crystal; case; theory; remark; O K-edge absorption cross section at the 1st of 4 peaks [Mb]; O K-edge XANES peak height (absolute cross section, 2nd of 4 peaks) [Mb]; maximum cross-section of the 3rd of 4 peaks in the O K-edge absorption spectrum [Mb]; O K-edge absorption cross section at the 4th of 4 peaks [Mb]
underdense amorphous InGaZnO4 of density 5.53 g/cm³; O atom (neighbours In at 2.06 Å (which has 6 O), In at 2.14 Å (5 O), In at 2.16 Å (6 O), In at 2.42 Å (6 O)), non-defective cell, melt-quench realization 4, spectrum broadened by 1 eV, photon energies calibrated using the experimental ZnO peak; r2SCAN with a full core hole; "not checked against measurements; a learned potential made the glass"; 1.14; 0.63; 0.66; 0.56